First-principles data

At the DFT-r2SCAN level, As3Ga2In4P3 (space group P3m1) shows a formation energy from the elements of -0.38 eV atom⁻¹.
At the DFT-PBEsol level, Cl2HK (space group R-3m) shows a formation energy from the elements of -1.32 eV atom⁻¹.
According to DFT-PBEsol, LiMgHgBi (space group F-43m) has a formation energy from the elements of -0.37 eV atom⁻¹.
At the PET-MAD-S 1.6+D3(BJ) (machine-learned potential) level, Cl6CsInK2 (space group R3) shows a formation energy from the elements of -1.99 eV atom⁻¹.
At the DFT-PBEsol level, AuNiTe (space group P4/nmm) shows a formation energy from the elements of -0.02 eV atom⁻¹.
According to DFT-PBEsol, AsSbSn2Sr (space group C2/m) has a formation energy from the elements of -0.49 eV atom⁻¹.
At the r2SCAN+D3(BJ) level, PSi (space group P-3m1) shows a formation energy from the elements of -0.17 eV atom⁻¹. In the lab, PSi (Cmc21) shows a formation enthalpy of -61.9 kJ/mol (298 K).
According to SCAN+rVV10, CdMg5Se6 (space group P31m) (remark: doubtful: it includes the strain energy of another functional's geometry) has a formation energy from the elements of -1.31 eV atom⁻¹.